Computed values

According to r2SCAN, Ta at a Ni site of the [1-10] Σ9 (221) symmetric tilt grain boundary in NiAl with the CsCl structure (substituting for Ni 1.3 Å from the boundary plane, one solute atom per 0.74 nm²) (remark: not checked against measurements) has a segregation energy from a substitutional site in bulk NiAl (negative if bound) of -0.30 eV.